At the DFT (r2SCAN) level, the Ca-Mg-In compound Ca₂Mg₃In (space group R3̄m, no. 166) shows an ε2^inter(3 eV) of 6.6 and an ε2^inter(5 eV) of 3.2.